| Formula | Symmetry | Case | Functional | Remark | Substitution energy [eV] |
|---|---|---|---|---|---|
| cobalt distannide | I4/mcm, no. 140 | substitutional chromium impurity at the cobalt site (Cr_Co), 1 in 8 | LDA | doubtful: it includes the strain energy of another functional's geometry | 1.33 |